{"formula": "hydroxylated α-Al2O3(0001), with 15.3 bridging OH per nm²", "case": "reaction O-H* + Si(OMe)4 → O-Si(OMe)3* + MeOH (first ligand exchange), calculated in a cell of 1.37 square nanometers", "xc": "r2SCAN+rVV10", "ΔZPE (adsorbed reactants → transition state) [eV]": -0.13, "zero-point energy of the transition state relative to that of the isolated reactants [eV]": -0.12, "zero-point vibrational energy (ZPVE) correction to the adsorption energy prior to reaction [eV]": 0.01, "ZPE contribution to ΔE_rxn (separated products relative to separated reactants) [eV]": -0.06}
{"formula": "reaction Zr(cyclo[C(CH3)CHCCHCH])(MeCp)* → Zr(MeCp)* + cyclo[C(CH3)CHCCHCH]* on Al-terminated D023-ZrAl3(110)", "xc": "harmonic transition-state theory on rev-vdW-DF2", "remark": "this method missed its lab check on barriers; an adsorbate's ring lies on the surface, and has nearly left its metal; the saddle has no imaginary mode on a rigid slab; the barrier may be too low, as DFT didn't follow the whole path; DFT didn't follow the whole path", "log10 of the forward rate constant in s⁻¹ at 200 °C": 1.1, "log10 of the forward rate constant in s⁻¹ at 300 °C": 3.3, "log10 of the forward rate constant in s⁻¹ at 400 °C": 4.8}
{"formula": "CoCl2(10-14)", "case": "reaction Co* + 2 Cl* + 2 H2O(g) → Co vacancy + Co(OH)2(g) + 2 HCl(g) at a top Co atom (originally bonded to 5 Cl), 1.49 nm² cell", "xc": "RPBE//r2SCAN+rVV10", "remark": "r2SCAN+rVV10 missed its lab check on which materials etch", "overall reaction energy, normalized per atom removed [eV]": 2.46}
{"formula": "H_i near the a-HfO2/a-Al2O3 interface", "case": "z = 1.1 Å into a-Al2O3 (z = 0 at interface 1), nearest bonded atoms 1 O at q = +1, 1 Al and 1 Hf at q = -1", "xc": "TASK", "remark": "one site in one model; a metastable level in HSE06; its depth differs with its charge; the same calculation in HSE06 missed its lab check", "(+1/0) charge transition level above the VBM of amorphous HfO2 [eV]": 4.67}
{"formula": "a-InGaO (In:Ga = 1:2)", "case": "O atom (bonded to 3 In and 1 Ga; 3.99 Å from the defect) at interstitial H (charge -1; as a hydroxyl; nearest metals In at 2.5 Å, In at 2.5 Å, Ga at 2.5 Å, Ga at 2.6 Å and In at 2.6 Å)", "xc": "r²SCAN", "remark": "not checked against measurements; a learned potential made the glass; metals trap two of the electrons, and in HSE06 such forms are almost never as stable as charge +1; without the cell's charged background, about 0.2 eV higher per unit of positive charge; with the core hole its sign may differ", "initial-state chemical shift of the O 1s binding energy from its mean in the defect-free film [eV]": -0.27, "initial-state O 1s core-level binding energy shift relative to the same atom in the defect-free structure [eV]": -0.13}
{"formula": "SiCl4 adsorbed on Si-terminated C54-TiSi2(111) precovered with 3.3 (Cp) per nm²", "case": "1.82 nm² of surface per periodic cell", "xc": "rev-vdW-DF2", "longest Cl–Si bond in the adsorbed species [Å]": 2.04}
{"formula": "Ti", "sg": "P63/mmc", "case": "Be on Ti's site at the top of the slip by 1/3[-12-10] on (10-10)", "xc": "r²SCAN", "remark": "this method probably overstates the magnetism", "magnetic moment of Be at the site nearest the fault plane [Bohr magnetons]": 0.00, "local magnetic moment on Be in the bulk-like region away from the fault [Bohr magnetons]": 0.00}
{"formula": "2H-MoTe2", "sg": "P63/mmc", "case": "Rh on Mo's site, in the growth that favours it most, with chemical potentials relative to the elements of -0.72 eV for Rh and -0.2 eV for Mo", "xc": "r2SCAN+rVV10 with HSE06 band edges", "remark": "not checked against measurements", "defect formation energy at the valence band maximum (q = +1) [eV]": 1.25, "defect formation energy at the valence band maximum (q = 0) [eV]": 1.76, "defect formation energy at the valence band maximum (q = -1) [eV]": 2.69, "defect formation energy at the valence band maximum (q = -2) [eV]": 3.97, "defect formation energy at the valence band maximum (q = -3) [eV]": 5.58, "formation energy (EF = Eg/2) [eV]": 1.76}
{"formula": "activated complex in the gas-phase protolytic reaction between WCl4I and HI that yields WCl3I2 and HCl", "case": "on the doublet potential energy surface", "xc": "ωB97X-D3(BJ)", "forming H–Cl bond length [Å]": 1.66, "BO_Mayer(H–Cl) of the forming bond": 0.34}
{"formula": "the reaction AlCl3* → AlCl2* + Cl* on Al-terminated Al3Ti(110) precovered with 3.6 N(CH3)2 per nm²", "case": "1.4 nm² cell", "xc": "RPBE//rev-vdW-DF2", "remark": "the barrier may be too high, as the path starts above the reactants' lowest state", "activation energy from the adsorbed reactant [eV]": 1.27, "saddle-point energy with respect to the gaseous reactant [eV]": 1.25, "change in transition-state energy from the clean surface, with both energies relative to the gas [eV]": 2.22}
{"formula": "Mo replacing Si near the interface of amorphous SiO2 on a single MoS2 layer", "case": "z = 4.2 Å into a-SiO2 (z = 0 at interface 2), bonding neighbors: 4 O", "xc": "HSE06+D3(BJ)", "remark": "one site in one model", "total spin magnetisation in charge state 0 [Bohr magnetons]": 2, "Mo–O bond length, the shortest bond of the Mo atom, in charge state 0 [Å]": 1.867, "net atomic charge on the Mo atom from IAO population analysis, charge state 0 [e]": 1.68, "maximum Hirshfeld spin moment on a single atom (Mo), charge state 0 [Bohr magnetons]": 1.57}
{"formula": "vacancy-compensated Mg-doped Pca2₁ HfO2, Mg on 6.25% of cation sites and vacancies on 3.12% of O sites", "case": "(111) thin film, in-plane biaxial strain 0%, one Hf30Mg2O62 quasirandom supercell, homogeneous ferroelectric switching along the Pbcm path in which O²⁻ penetrates the cation planes", "xc": "r2SCAN+rVV10", "remark": "this method missed its lab check; real films switch at far lower fields", "intrinsic Ec from the steepest slope of the path (forward) [MV/cm]": 21.8, "Ec (intrinsic, max. path slope, backward) [MV/cm]": 17.7}